Computed values

crystal  symmetry  system  functional  result
LiTiRhGe  F-43m  -  PET-OMAD-S (machine-learned potential)  bulk modulus 145 GPa
Co7Al  Fm-3m  (001) plane strained biaxially by +0.75%  AM05  net moment 1.12 μB per atom